First-principles data

tetragonal CsZn4P3 [P4/mmm, no. 123], Ba atom occupying a Cs lattice site (BaCs), 1 in 4
functional: r²SCAN+SOC
remark: doubtful
substitution energy: -0.7 eV